Computed values

[rVV10] Sn3SSe5 [R3] (remark: without LO-TO splitting): highest zone-center phonon = 260 cm-1
[PBEsol] MgSrK₂P₂ [P4̄m2, #115] (remark: without LO-TO splitting): highest zone-center phonon = 276 cm-1